Calculated properties

| crystal | space group | functional | formation energy referenced to the I4/mmm phases of Ta₂Ru and Nb₂Ru [meV atom⁻¹] |
|---|---|---|---|
| TaNb₃Ru₂ | Amm2, #38 | r²SCAN+D3(BJ)-ATM+SOC | -0.143 |